Calculated properties

| Crystal | Space group | Method | Volume [Å³/atom] |
|---|---|---|---|
| Sn2ScLa2 | Immm, no. 71 | r²SCAN | 30.8 |